Simulation summary

r2SCAN+U gives CaCo2O8P2 [P-1, no. 2] a Co 3d orbital occupancy per atom of 7.2, a centre of gravity of the occupied Co 3d states with respect to the top of the valence band of -2.45 eV, a P 3p orbital occupancy per atom of 1.0, a centre of gravity of the occupied P 3p states with respect to the top of the valence band of -5.63 eV, an O 2p orbital occupancy per atom of 5.1 and a centre of gravity of the occupied O 2p states with respect to the top of the valence band of -3.44 eV.